NH3(ad) on an Ir(111) slab preloaded with 1.9 acac ligands per nm², 1.61 nm² cell, acac: acetylacetonate by r2SCAN+rVV10//rev-vdW-DF2 (remark: the same calculation in rev-vdW-DF2 missed its lab check on clean surfaces) => E_ads (negative if bound) -1.60 eV
NMe3 adsorbed on amorphous Al2O3 with 7.2 OH per nm², undissociated, 0.90 molecules/nm² by rev-vdW-DF2//r2SCAN+rVV10 (remark: not checked against measurements; one small patch, and a learned potential made the glass; the surface is metastable, as it has a lower form) => adsorption energy E_ads (negative = exothermic) -1.30 eV
PO(OMe)3 adsorbed on bare Cu(111), undissociated, 1.14 molecules/nm² by r2SCAN+rVV10 (remark: this method missed its lab check) => adsorption energy E_ads (negative = exothermic) -1.06 eV
InCl3 adsorbed on α-quartz SiO2(0001) with 9.7 geminal silanols per nm², coverage 0.70 per nm², intact by rev-vdW-DF2//r2SCAN+rVV10 (remark: the same calculation in r2SCAN+rVV10 missed its lab check; counts from the monomer, though the vapour can be largely dimers) => adsorption energy E_ads (negative = exothermic) -1.04 eV
SiPh(OMe)3 adsorbed on hydroxylated anatase TiO2(001), with 4.7 terminal OH per nm², undissociated, 0.39 molecules/nm² by HSE06-D3//r2SCAN+rVV10 (remark: not checked against measurements; the real surface's reconstruction is left out) => adsorption energy E_ads (negative = exothermic) -1.63 eV
adsorbed WCl5 on a fluorinated monoclinic HfO2 (-111) surface carrying 18.3 F atoms per nm², undissociated, 0.76 molecules/nm² by r2SCAN+rVV10 (remark: not checked against measurements; the surface is metastable, as it has a lower form; a bond of the surface opens) => adsorption energy E_ads (negative = exothermic) -1.22 eV
Al(hfac)(CH3)2 adsorbed on Ru(0001), hfac: hexafluoroacetylacetonate by r2SCAN+rVV10//rev-vdW-DF2 (remark: the same calculation in rev-vdW-DF2 missed its lab check; some starts fell apart, so it may be short-lived) => E_ads (negative if bound) -3.51 eV, ΔE_form, energy zero set by solid Al and CH4, H2O, HF and H2 gases 6.46 eV
C2H6 on the fully Si–CH3 terminated Si(111) surface, undissociated, 0.87 molecules/nm² by HSE06-D3//r2SCAN+rVV10 (remark: not checked against measurements) => adsorption energy E_ads (negative = exothermic) -0.17 eV
HfF4 on β-Si3N4(0001) with surface coverages of 6.0 NH2/nm² and 6.0 NH/nm², undissociated, 0.67 molecules/nm² by HSE06-D3//r2SCAN+rVV10 (remark: not checked against measurements) => adsorption energy E_ads (negative = exothermic) -1.59 eV
AlH2I adsorbed on Al/Ir-terminated IrAl(110) by rev-vdW-DF2 (remark: this method missed its lab check; a bond is so stretched that an adsorbate may be little more than its pieces) => E_ads (negative if bound) -3.69 eV, formation energy referenced to solid Al and gas-phase HI and H2 -3.74 eV
HfBr4 adsorbed on bare Mo(110), coverage 0.89 per nm², intact by r2SCAN+rVV10 (remark: this method missed its lab check; partly dissociated, with a bond stretched by over 18%) => adsorption energy E_ads (negative = exothermic) -4.05 eV
CO on NH2/OH/NH-terminated amorphous Si2N2O (1.7/3.4/3.4 groups per nm²), undissociated, 0.85 molecules/nm² by r2SCAN+rVV10 (remark: not checked against measurements; one small patch, and a learned potential made the glass; the surface is metastable, as it has a lower form; at best metastable, as a reacted form is lower in r2SCAN+rVV10) => adsorption energy E_ads (negative = exothermic) -0.24 eV
TaF5(ads) on freestanding ML-MoS2, undissociated, 0.72 molecules/nm² by r2SCAN+rVV10 (remark: not checked against measurements; counts from the monomer, though the vapour can be largely dimers) => adsorption energy E_ads (negative = exothermic) -0.53 eV
iPrOH adsorbed on bare RuAl(110), undissociated, 1.00 molecules/nm² by rev-vdW-DF2 (remark: the same calculation in r2SCAN+rVV10 missed its lab check) => adsorption energy E_ads (negative = exothermic) -0.87 eV
AlMe2(OiPr) adsorbed on bare Ge(100), with buckled dimers (p(2×2)), coverage 0.78 per nm², intact by rev-vdW-DF2//r2SCAN+rVV10 (remark: the same calculation in r2SCAN+rVV10 missed its lab check; counts from the monomer, though the vapour can be largely dimers) => adsorption energy E_ads (negative = exothermic) -1.65 eV
SiH(NMe2)3 adsorbed on fluorinated monoclinic ZrO2(-111), with 18.0 F per nm², undissociated, 0.75 molecules/nm² by ωB97M-V//r2SCAN+rVV10 (remark: not checked against measurements; the surface is metastable, as it has a lower form) => adsorption energy E_ads (negative = exothermic) -0.96 eV